compound	symmetry	system	functional	remark	isotropic ²⁹Si hyperfine parameter A_iso [MHz]	²⁹Si anisotropic HFCC A_aniso (A∥ = A_iso + 2A_aniso) [MHz]
β-Si3N4	P63/m	Al on Si's site next to Al on Si's site, charge -1, spin 1/2, about Cs symmetry, nucleus: Si with 4 N at 1.69 to 1.75 Å, 4.32 Å from the atom with the most spin, mean of 2 alike	HSE06	the isotropic part lacks core polarization	0.95	-0.16
baddeleyite (zirconia)	-	Si–Ta complex (Si_Zr–Ta_Zr), charge 0, spin 1/2, about C1 symmetry, nucleus: Si with 3 O at 1.66 to 1.69 Å, part of the defect and with the most spin	r2SCAN on HSE06 geometries	this charge is never the stable one; the isotropic part lacks core polarization	-1611	-59.3
3C-SiC	F-43m	Pt on Si's site, 3C polytype, charge -1, spin 3/2, about Td symmetry, nucleus: Si with 4 C at 1.87 to 1.89 Å, 6.17 Å from the atom with the most spin, mean of 12 alike	r2SCAN on HSE06 geometries	the isotropic part lacks core polarization	-0.85	-0.29
Si2N2O	Cmc21	F on O's site next to P on Si's site, charge -1, spin 1/2, about C1 symmetry, nucleus: Si with 1 O at 1.63 Å and 3 N at 1.70 to 1.73 Å, 4.7 Å from the atom with the most spin	PBEsol on HSE06 geometries	this charge is never the stable one; the isotropic part lacks core polarization	-53.6	-2.38
diamond cubic Si	Fd-3m	interstitial Mg, charge +1, spin 1/2, about Td symmetry, nucleus: Si with 4 Si at 2.36 Å, 7.09 Å from the atom with the most spin, mean of 4 alike	HSE06	probably depends on the cell's size; sensitive to the k-mesh; rough, as it's sensitive to the k-mesh; the isotropic part lacks core polarization	-8.34	-0.07
ordered Hf0.5Zr0.5O2	Pc	N–Si complex (N_O–Si_Hf), polar orthorhombic phase, Hf and Zr in alternate (001) planes, charge 0, spin 1/2, on the O site with 2 Hf and 1 Zr at a mean 2.11 Å, about C1 symmetry, nucleus: Si with 4 O at 1.68 to 1.98 Å and 1 N at 1.83 Å, part of the defect, 1.83 Å from the atom with the most spin	DD-PBE0 on HSE06 geometries	this charge is never the stable one; the isotropic part lacks core polarization	39.9	0.83
α-quartz SiO2	P3221	Mg on Si's site next to interstitial K, charge 0, spin 1/2, about C1 symmetry, nucleus: Si with 4 O at 1.60 to 1.63 Å, 1.63 Å from the atom with the most spin	HSE06	HSE06, which gave the structure, may spread the hole too far; the isotropic part lacks core polarization	25.2	-0.99
zincblende Si0.5Ge0.5	-	Si-site Cr, an ordered alloy, charge -1, spin 3/2, about C3v symmetry, nucleus: Si with 4 Ge at 2.37 to 2.41 Å, 3.87 Å from the atom with the most spin, mean of 3 alike	PBEsol on HSE06 geometries	may be spin-contaminated; the isotropic part lacks core polarization	-5.63	0.20
hafnium silicate (HfSiO4)	I41/amd	Si–vacancy complex (Si_Hf–Va_Hf), charge 0, spin 1, about C1 symmetry, nucleus: Si with 4 O at 1.60 to 1.70 Å, 4.42 Å from the atom with the most spin	r2SCAN on HSE06 geometries	the isotropic part lacks core polarization	16.9	-0.47
hafnium oxide (HfO2)	Pca21	Si–O complex (Si_Hf–O_i), charge -1, spin 1/2, about C1 symmetry, nucleus: Si with 6 O at 1.75 to 2.00 Å, part of the defect, 1.76 Å from the atom with the most spin	r2SCAN on HSE06 geometries	this charge is never the stable one; the electron may be partly the host's own; the isotropic part lacks core polarization	19.3	-0.77
boron nitride (BN)	F-43m	Si–vacancy complex (Si_B–Va_N), charge 0, spin 1, about C3v symmetry, nucleus: Si with 3 N at 1.85 Å and 3 B at 2.18 Å, part of the defect and with the most spin	HSE06	the isotropic part lacks core polarization	57.7	13.1
zircon-type ZrSiO4	-	vacancy–H complex (Va_O–H_i), charge -2, spin 1/2, about C1 symmetry, nucleus: Si with 3 O at 1.70 to 1.72 Å, 2.75 Å from the atom with the most spin	PBEsol on HSE06 geometries	the isotropic part lacks core polarization	28.3	-4.48
wurtzite aluminum nitride	-	Si–vacancy complex (Si_Al–Va_N), charge -3, spin 1/2, about Cs symmetry, nucleus: Si with 3 Al at 2.32 to 2.35 Å and 2 N at 2.65 to 2.66 Å, part of the defect and with the most spin	r2SCAN on HSE06 geometries	the isotropic part lacks core polarization	-905	-28.4
sapphire (alumina)	-	Si–Y complex (Si_Al–Y_Al), charge 0, spin 1/2, about C3 symmetry, nucleus: Si with 3 O at 1.71 Å, part of the defect and with the most spin	HSE06	this charge is never the stable one; the isotropic part lacks core polarization	-1873	-50.1
carbon (C)	Fd-3m	Si-vacancy complex (Si_C–Va_C), charge +1, spin 1/2, about C2h symmetry, nucleus: Si with 6 C at 1.98 to 2.00 Å, part of the defect, 1.98 Å from the atom with the most spin	HSE06	the isotropic part lacks core polarization	105	2.35